Calculated properties

We ran rev-vdW-DF2//r2SCAN+rVV10 on the ligand transfer F* + SnCl4 → Cl* + SnFCl3, which hands Cl to a top In atom (originally bonded to 3 O and 3 F) on fluorinated (111) surface of cubic bixbyite In₂O₃, 3.4 F atoms/nm² (1.78 nm² supercell) (remark: r2SCAN+rVV10 missed its lab check on barriers; a higher saddle may lie on the way; the barrier may be largely the molecule's release from another site) and found that its transition state energy with respect to the separated reactants is -0.17 eV and its barrier for the reverse step, starting from the adsorbed products is 0.88 eV. We ran HSE06 on r2SCAN geometries on an O atom (bonded to 1 In and 3 Zn; 3.20 Å from the defect) at interstitial H (charge +1; as a hydroxyl; nearest metals In at 2.5 Å, Zn at 2.5 Å, Zn at 2.6 Å, Zn at 2.8 Å and Zn at 2.8 Å) in amorphous InZnO_x (In/Zn = 1/5) (remark: such values missed their lab check; a learned potential made the glass; includes a lasting rearrangement of the glass; the sign means little, as η is near 1) and found that its ¹⁷O quadrupole coupling constant (C_Q) is -3.47 MHz. We ran PBEsol on HSE06 geometries on F on O's site next to N on O's site in hexagonal La2O3 [P-3m1] (charge -1, spin 1/2, on the O site with 6 La at a mean 2.73 Å and the O site with 4 La at a mean 2.39 Å, about Cs symmetry, nucleus: F with 6 La at 2.73 to 2.87 Å and 5 O at 3.02 to 3.10 Å, part of the defect, 5.04 Å from the atom with the most spin) (remark: this charge is never the stable one; the defect's images may have set the spin's place) and found that its net spin within the atom's Voronoi cell is 0.014 electrons. We ran rev-vdW-DF2//r2SCAN+rVV10 on the reaction Sr* + F* + NH3(g) → Sr(NH2)* + HF(g) at a top Sr atom (originally bonded to 7 F) on SrF2(111) (1.29 nm² cell) (remark: not checked against measurements) and found that its reaction energy ΔE for taking up the ligand is 1.98 eV. We ran DFT (r2SCAN) on an ordered alloy with silicon at a site fraction x = 1/8 on the phosphorus sublattice of indium phosphide [F4̄3m] (cell formula In₈P₇Si, SG F4̄3m, charge 0, shear plane (111), shear direction [112̄], other σij = 0) (remark: not checked against measurements; earlier instabilities weren't tested) and found that its ideal shear strength τ_max (first peak of true stress vs. strain) is 4.45 GPa, its engineering shear strain at peak shear stress is 38.5 % and its change in ideal shear strength relative to the pure host is -6.4 %. We ran DD-r2SCAN on Ge on Si's site next to Si on C's site in 4H-SiC [P63mc] (on the hexagonal site of Si and the quasi-cubic site of C, net spin 1 μB at charge +1 and 0 μB at charge 0) (remark: the same atoms are lower as another defect; such values missed their lab check) and found that its emission FWHM at 0 K for electron capture in charge state +1 is 0.40 eV. When outward boron transport at the (100)-oriented copper surface (1.7 B/nm², subsurface (≤ 2.15 Å deep) → surface, most stable site of each) is calculated with r2SCAN+rVV10 + harmonic transition-state theory on rescaled rev-vdW-DF2 geometries and vibrations (remark: not checked against measurements; a host atom moved far off its site; metastable, as a structure with a displaced host atom lies lower), the lg(k/s⁻¹) at 200 °C is 11.2, the lg(k/s⁻¹) at 300 °C is 11.5 and the lg(k/s⁻¹) at 400 °C is 11.7. We ran DD-r2SCAN + one-dimensional multiphonon theory with HSE06 coupling on an oxygen antisite on the nitrogen site in sinoite (disilicon dinitride oxide) (total magnetization (μB): 0 for q = +1, 1 for q = 0) (remark: one charge is never the lowest (negative U); one vibration describes it poorly; from an extrapolated curve; other routes probably dominate; such values missed their lab check badly, and real capture can be far faster) and found that its electron-capture cross section of the +1 charge state at 300 K, direct multiphonon process is 3.5e-14 cm². We ran DFT-LDA on wz-GaN:Mg,Ti with 16.7% Mg and 16.7% Ti as percentages of all cation sites ((0001) film, 0% biaxial strain, Ga₃₂Mg₈Ti₈N₄₈ SQS cell, homogeneous polarization switching via the h-BN-like structure) (remark: not checked against measurements) and found that its polarization switching barrier is 363.2 meV per formula unit, its end-point energy difference of the switching path (final minus initial) at fixed dopant arrangement is 0.6 meV per formula unit and its switched charge density along c divided by two (Ps) is 129.4 μC cm⁻². When an O atom (neighbours Zn at 1.93 Å (which has 4 O), Zn at 1.97 Å (4 O), Zn at 1.97 Å (4 O), In at 2.20 Å (5 O); 2.74 Å from the defect) at an O vacancy (charge 0; the missing O was bonded to 2 In and 2 Zn; nearest metals Zn at 1.7 Å, In at 2.1 Å, In at 2.1 Å, Zn at 2.7 Å and Zn at 3.3 Å) in amorphous InZnO_x (In/Zn = 1/2) is calculated with LAK ΔSCF on r2SCAN geometries (remark: not checked against measurements; a learned potential made the glass; it may ionize in a larger cell), the O 1s core-level binding energy shift relative to the O average in the defect-free film is 0.15 eV. When Cl atom migration along the coincidence-matched Rh(111)/TiN(111) heterointerface with Ti-terminated TiN (16:13 coincidence cell, rotation angle 13.9°, TiN strained by -0.4% and -0.4%) is calculated with DFT (PBEsol) (remark: the same calculation in r2SCAN missed its lab check; an idealized interface), the Q along [1̄01] (formation + migration) is 3.00 eV, the Q along [12̄1] (formation + migration) is 3.00 eV, the activation energy in the easiest direction minus the bulk value is -0.18 eV and the minimum Qgb plus segregation energy, relative to lattice diffusion is -1.09 eV. We ran rev-vdW-DF2 on Rh(CH₂CHCH₂)₃* → Rh(CH₂CHCH₂)₂(CH₂CHCH)* + H* on Rh(100) (remark: this method missed its lab check; it probably has a faster way to split) and found that its apparent activation energy relative to the gas-phase reactant is -3.97 eV. We ran HSE06 ΔSCF on r2SCAN geometries on the nitrogen-strontium pair (N_O–Sr_Zr) in monoclinic zirconia [P2₁/c] (charge -1, on the O site with 3 Zr at 2.05 to 2.16 Å, atom: Sr with 6 O at 2.29 to 2.64 Å and 1 N at 2.68 Å, part of the defect) (remark: such values missed their lab check, which had only other elements) and found that its ΔEB(Sr 3d) relative to Sr_Zr (q = -2) is 1.28 eV. We ran r2SCAN ΔSCF on r2SCAN+rVV10 geometries on a Si atom (in I3Si; bonded to 3 I, and to Ti of the surface) of reacted SiI4 (split into I3Si (on Ti) and I (on Ti)) on pristine TiN(100) (surface coverage 0.86 nm⁻²) (remark: its lab check passed, but had no case like this; other products may be lower) and found that its BE(Si 2p3/2) relative to the Fermi edge with single-line experimental calibration is 101.03 eV. When the vacancy-hydrogen pair (V_Te–Hᵢ) in zinc blende cadmium telluride [F4̄3m] (most stable geometry for each charge state) is calculated with hybrid DFT (HSE06) (remark: a charge isn't stable at this strain; not checked against measurements), the ΔE_form at ε_vol = +1.5% (hydrostatic), q = -1, EF at VBM is 132 meV, the formation energy shift for q = -1 at EF = EV under +2% in-plane biaxial strain on (001), energetically preferred orientation is -51 meV and the ΔE_form (+1% strain, uniaxial stress ∥ [110], q = -1, EF at VBM, most stable orientation) is -16 meV. We ran RPBE on r2SCAN geometries on a substitutional platinum impurity at the molybdenum site in orthorhombic molybdenum mononitride [Pnma] (chemical potentials bounded by the elemental phases or spontaneous vacancy formation, competing compounds not considered) (remark: not checked against measurements; the perfect host can distort, which makes this less sure) and found that its solution energy of Pt under Mo-rich conditions, relative to bulk Pt is 3.70 eV and its solution energy of Pt under N-rich conditions, relative to bulk Pt is 3.26 eV. When interstitial O next to a vacancy of Al in Al3Li [Pm-3m] is calculated with RPBE + defect scattering theory (remark: not checked against measurements), the Δρ0/c in the dilute limit is 11.6 μΩ cm per at.%. When Y on Ti's site in TiSi2 [Cmcm] is calculated with DFT (r2SCAN), the partial charge on yttrium from Bader analysis is 1.33 e, the local magnetic moment on Y is 0 μ_B, the defect relaxation volume is 15.0 Å^3, the closest Y-Si contact is 2.68 Å and the closest Y-Ti contact is 3.30 Å. We ran PBEsol on r2SCAN+rVV10 geometries on a shorted capacitor of polar (Pca21) HfO2 (001) between W(110) electrodes (8 cation planes thick, bcc W strained to fit the film, abrupt single-domain model, polarization counted from cubic fluorite, with 1/2 O added for each outermost cation at its top interface, polarized away from the top interface) (remark: not checked against measurements) and found that its change in electron barrier height at the top interface relative to the stoichiometric interface is 0.11 eV. When an O atom (bonded to 4 Zn; 3.68 Å from the defect) at an O vacancy holding two H (charge 0; as two H on metals; the missing O was bonded to 1 In and 3 Zn; nearest metals Zn at 1.8 Å, In at 1.9 Å, Zn at 2.0 Å, Zn at 3.2 Å and Zn at 3.2 Å) in a-InGaZnO₄ (low density, 4.75 g/cc) is calculated with LAK on r2SCAN geometries (remark: such values missed their lab check; a learned potential made the glass; includes a lasting rearrangement of the glass), the ¹⁷O quadrupole coupling constant (C_Q) is -2.44 MHz. When gaseous Co(SiH3)(CO)⁺ (doublet, rearranged, cation of: carbonyl(silyl)cobalt) is calculated with ωB97X-D3(BJ), the zero-point vibrational energy is 0.879 eV, the harmonic frequency of the softest vibrational mode is 79 1/cm and the maximum harmonic vibrational wavenumber is 2334 1/cm. When randomly placed Pt atoms on W sites in W [Im-3m] (3.0 per 100 lattice sites) is calculated with DFT (PBEsol), the theoretical density is 19.7 g cm⁻³ and the ΔV/V0 vs. the defect-free crystal with equal site count (uncertainty ≥ 0.5 percentage points) is -0.1 %. We ran r2SCAN ΔSCF on r2SCAN+rVV10 geometries on a Cl atom (bonded to Zr) of intact adsorbed ZrCl4 on F-terminated amorphous HfO₂ (6.7 F nm⁻²) (surface coverage 0.84 nm⁻²) (remark: its lab check passed, but had no case like this; one small patch, and a learned potential made the glass; the surface is metastable, as it has a lower form; a bond of the surface opens) and found that its EB(Cl 2p3/2) (adsorbate-free surface E_vac = 0, calibrated to one experimental line) is 204.73 eV. We ran DFT (r2SCAN) on the aluminum-nitrogen pair (Al_Ge–N_O) in rutile germanium dioxide [P4₂/mnm] (charge +4, C1 symmetry, local vibrational mode: the 3rd highest of 4 found about its light atoms, mainly a stretch of O-Al) (remark: the defect has a further local mode, which wasn't calculated; further local modes may be missing) and found that its modal KE fraction (O neighbour, 1.70 Å from defect Al) is 0.54, its fractional contribution of the defect's aluminum atom to the kinetic energy of the mode is 0.26, its kinetic energy distribution (KED) fraction for one oxygen atom in the vicinity of the defect is 0.10 and its tilt of the defect Al atom's oscillation direction away from the c-axis is 89 degrees.